{"formula": "reaction Ru(EtCp)(dmpd)* → Ru(cyclo[C(CHCH3)CHCHCHCH])(dmpd)* + H* on Ru(0001) precovered with 5.0 H per nm²", "case": "1.59 nm² cell, dmpd: 2,4-dimethylpentadienyl", "xc": "harmonic transition-state theory on rev-vdW-DF2", "remark": "this method missed its lab check on clean surfaces' barriers; the search may have missed a lower arrangement of the layer; any barrier to entering the layer is left out; may be too fast, as any rise to the separated fragments isn't counted", "log10 of the reactive sticking coefficient at 300 °C, neglecting site blocking by the layer": 0.0}
{"formula": "adsorbate-free monoclinic ZrO2(-111) surface", "case": "ordered monolayer of the phosphonic acid C18H39O3P (R-PO(OH)2 → RPO3H* + H*, R = octadecyl, H* on a surface anion), 2.25 molecules per nm², 1 per cell", "xc": "r2SCAN+rVV10 on rev-vdW-DF2 geometries", "remark": "not checked against measurements; protons moved, so the layer isn't quite the equation's product", "energy of reaction per attached molecule starting from the unfunctionalised substrate and the gas (negative if downhill) [eV]": -5.12}
{"formula": "the gas-phase dissociative electron attachment e⁻ + Mg(NCO)2 → Mg(NCO)⁻ + NCO", "xc": "r2SCAN-D4//ωB97X-D3(BJ)", "remark": "not checked against measurements", "thermochemical threshold E_th(0 K) [eV]": 3.12}
{"formula": "4H-silicon carbide", "case": "P-N pair (P_Si–N_i), 4H polytype, charge +1, spin 1/2, on the quasi-cubic site of Si, about C1 symmetry, nucleus: P with 4 C at 1.73 to 1.82 Å, part of the defect, 1.73 Å from the atom with the most spin", "xc": "r2SCAN on HSE06 geometries", "net unpaired spin inside the atomic Voronoi polyhedron [electrons]": 0.009}
{"formula": "amorphous multicomponent oxide with In, Ga and Zn cations in a mole ratio of 5:1:3", "case": "O atom (neighbours Ga at 1.85 Å (which has 4 O), Zn at 1.97 Å (4 O), In at 2.11 Å (5 O), Zn at 2.46 Å (3 O); 3.19 Å from the defect) at an O vacancy (charge 0; the missing O was bonded to 2 In and 2 Zn; nearest metals Zn at 1.7 Å, Zn at 1.8 Å, In at 2.4 Å, In at 2.7 Å and Zn at 2.7 Å)", "xc": "LAK on r2SCAN geometries", "remark": "such values missed their lab check; a learned potential made the glass", "¹⁷O quadrupole coupling constant (C_Q) [MHz]": 4.11, "electric field gradient asymmetry parameter": 0.23}
{"formula": "Si segregated at the Σ9 (114)[1-10] symmetric tilt grain boundary in bcc Mo", "case": "substituting for Mo 1.9 Å from the boundary plane, one solute atom per 0.84 nm²", "xc": "r2SCAN", "remark": "this method missed its lab check", "impurity segregation energy with respect to the substitutional position in bulk Mo (negative = attractive) [eV]": -0.17}
{"formula": "Y-doped tetragonal (P42/nmc) Hf0.5Zr0.5O2 with Y on 6.25% of cation sites and compensating vacancies on 1.56% of O sites", "case": "stress-free, one quasi-random Hf15Zr15Y2O63 cell", "xc": "HSE06", "remark": "not checked against measurements", "ε_∞ (mean)": 4.54}
{"formula": "Σ29 (730)[001] symmetric tilt grain boundary in fcc Al", "xc": "r2SCAN + Landauer transport", "remark": "this method missed its lab check", "resistance-area product [fΩ m²]": 0.396, "electron reflection coefficient R (mean) [%]": 36.0, "Landauer–Büttiker conductance per unit area [×10¹⁵ S/m²]": 0.9110}
{"formula": "amorphous In-Ga-Zn oxide (In:Ga:Zn = 3:1:2)", "case": "O atom (bonded to 2 In and 1 Ga; 3.08 Å from the defect) at an O vacancy (charge +2; the missing O was bonded to 4 In; nearest metals In at 2.0 Å, In at 2.3 Å, In at 2.4 Å, In at 2.4 Å and Ga at 3.3 Å)", "xc": "r2SCAN", "remark": "such values missed their lab check; a learned potential made the glass; includes a lasting rearrangement of the glass", "¹⁷O quadrupole coupling constant (C_Q) [MHz]": 4.60, "electric field gradient asymmetry parameter": 0.41}
{"formula": "otherwise Cl-terminated Si(001)-(2×1)", "case": "reaction Si3H8(g) → SiH(SiH3)2* + H* (dissociative adsorption) at the two atoms of one dimer (bare Si and bare Si), 2.36 nm² cell", "xc": "HSE06-D3(BJ)//r2SCAN+rVV10 with a ωB97M-V cluster correction", "remark": "not checked against measurements", "initial-state adsorption energy ΔE_ads (negative if energetically favourable) [eV]": -0.91, "energy change on forming the product from the separated reactants [eV]": -2.66}
{"formula": "AlN(10-10) passivated with one NH2 group on every outermost Al and one H atom on every outermost N", "case": "cell's unreacted N-H bonds (12, held in place) around the step N-H* + SiMe3(NMe2) → N-SiMe3* + HNMe2, 0.9 nm² cell", "xc": "PBEsol Born charges", "remark": "not checked against measurements; rough, from few k-points", "total IR intensity of their stretching modes before the reaction step (electric field normal to the surface) [km/mol]": 95}
{"formula": "an extra Ru atom in amorphous La2Si2O7", "case": "charge +2, mean over cells", "xc": "PBEsol on r2SCAN geometries", "remark": "not checked against measurements; a learned potential made the glass", "migration barrier over 10 Å from the lowest-energy site [eV]": 2.65}
{"formula": "HCN(a) → CN(a) + H(a) on the Rh(111) facet", "xc": "rev-vdW-DF2", "d(C–H) at the transition state for the bond being cleaved [Å]": 1.44, "magnitude of the imaginary vibrational wavenumber at the saddle point, slab kept rigid [cm-1]": 734, "net atomic Bader charges summed over the adsorbate in the transition state [e]": -0.49, "zero-point vibrational energy correction to the forward reaction barrier [eV]": -0.15}
{"formula": "polar orthorhombic (Pca21) HfO2 with Ce on 12.5% of the cation sites, with the dopants filling adjacent cation planes in turn, normal to the polar phase's a axis", "case": "stress-free, Hf28Ce4O64 cell", "xc": "HSE06", "remark": "not checked against measurements", "ε_∞ (mean)": 4.57}
{"formula": "N in place of one Co atom 4.3 Å below the Co/Si-terminated CoSi(100) surface", "case": "N relaxes off the site", "xc": "rev-vdW-DF2", "remark": "this method missed its lab check on pure metals; the clean slab may be magnetic", "formation energy of substitutional N on the Co site relative to NH3(g) − 3/2 H2(g) and ferromagnetic Co(s) [eV]": 3.86}
{"formula": "gas-phase reaction SiI3OC(CH3)(CHC(CH3)(O)) → CH3C(O)CHCCH2 + SiI3OH", "xc": "transition-state theory on ωB97M-V//PBE0-D3(BJ) with Lindemann falloff", "remark": "this method missed its lab check on main-group rates", "log10(k/s⁻¹) at 300 °C and 100 Pa N2": -13.6}
{"formula": "beta-Si3N4", "sg": "P63/m", "case": "vacancy of Si, charge -4, atom: N with 2 Si at 1.58 to 1.59 Å, 1.6 Å from the defect", "xc": "r2SCAN ΔSCF", "remark": "such values missed their lab check", "ΔE_B(N 1s) relative to the same site in the perfect lattice [eV]": -4.71, "N 1s core-level shift with respect to the site-averaged pristine bulk value [eV]": -5.01, "initial-state contribution to the N 1s core-level shift relative to the same site in the perfect crystal [eV]": -4.60, "ΔE_B(N 1s) due to final-state effects (vs. the same site in the pristine host) [eV]": -0.11}
{"formula": "amorphous multicomponent oxide with In, Ga and Zn cations in a mole ratio of 3:1:1", "case": "H atom (of a hydroxyl; nearest O at 0.993 and 1.65 Å; its O has Ga at 1.88 Å (which has 4 O), In at 2.36 Å (5 O)) at an O vacancy holding two H (charge +2; as one H on metal and a hydroxyl; the missing O was bonded to 3 In and 1 Ga; nearest metals Ga at 1.7 Å, In at 2.3 Å, In at 2.6 Å, In at 2.9 Å and In at 3.3 Å)", "xc": "r2SCAN", "remark": "such values missed their lab check, which had only other elements; a learned potential made the glass", "²H NMR quadrupolar coupling parameter C_Q [MHz]": 0.204, "electric field gradient asymmetry parameter": 0.10}
{"formula": "polar orthorhombic (Pca21) ZrO2 with Sr on 3.12% of the cation sites and compensating vacancies on 1.56% of the O sites", "case": "clamped to the polar phase's (111) plane at 0% biaxial strain, in its own lowest orientation, one quasi-random Zr31SrO63 cell", "xc": "LDA", "remark": "not checked against measurements", "ΔE vs. polar Pca21 film [meV per formula unit]": 0.0}
{"formula": "gadolinium-doped wurtzite Ga0.75Sc0.25N (4.17% of cation sites)", "case": "stress-free, one quasi-random Ga34Sc12Gd2N48 cell", "xc": "r2SCAN+rVV10", "remark": "not checked against measurements", "a [Å]": 3.297, "c-axis lattice constant [Å]": 5.207}
{"formula": "MgO (magnesium oxide)", "sg": "No. 225", "case": "N-vacancy pair (N_O–V_Mg), charge -2, spin 1/2, about C4v symmetry, nucleus: O with 6 Mg at 2.07 to 2.13 Å, 3.01 Å from the atom with the most spin, mean of 4 alike", "xc": "HSE06", "¹⁷O A-tensor eigenvalue of smallest magnitude [MHz]": 1.51, "¹⁷O HFC principal value A_ii (second largest in magnitude) [MHz]": 1.92, "¹⁷O HFC principal value A_ii (greatest in magnitude) [MHz]": 2.03, "core-polarization contribution to the ¹⁷O isotropic hyperfine coupling constant [MHz]": -0.12}
{"formula": "gas-phase electron-impact dissociative ionization e + GaOCl → GaO⁺ + Cl + 2e", "xc": "r2SCAN-D4//ωB97X-D3(BJ)", "remark": "not checked against measurements", "thermochemical threshold E_th(0 K) [eV]": 13.65}
{"formula": "A-type lanthana", "case": "vacancy on the O sublattice, on the O site with 6 La neighbours at a mean 2.73 Å, net spin 1 μB at charge +1 and 0 μB at charge 0", "xc": "HISS", "remark": "the host also self-traps holes; such values missed their lab check", "PL FWHM (0 K, hole capture, initial charge 0) [eV]": 0.40}
{"formula": "Si dangling bond (backed by two Si and one O) near the interface of SiO2 on Si(001) under 1.5% biaxial tension", "case": "0.8 Å into the Si from interface 2", "xc": "TASK", "remark": "one site in one model; one charge is only metastable; the same calculation in HSE06 failed its lab check", "Fermi energy relative to the Si VBM at which charge states 0 and -1 are equally stable [eV]": 1.20}